crystal & symmetry & system & observed & method & result \\
\hline
CrSi2 & P6422 & +2.4% uniaxial strain along [0001], other dimensions held & unstrained CrSi2 (C40, P6222): electron mass 12 m_e (density-of-states) & PBEsol & CBM effective mass 0.80 m0 \\
Mn2Sb & P4/nmm & spins alternating (110) planes & Mn2Sb (P4/nmm): saturation moment per atom 0.624 μB & PBEsol & net magnetization 0.5 μB per atom \\
Ag2In4Sn & I4mm & - & - & r2SCAN & theoretical VBM–CBM gap 0.0 eV \\
ClFNa6O8Se2 & Fm-3m, No. 225 & lattice parameters set to Na6S2O8FCl values & - & PBEsol & CBM effective mass 0.54 m0 \\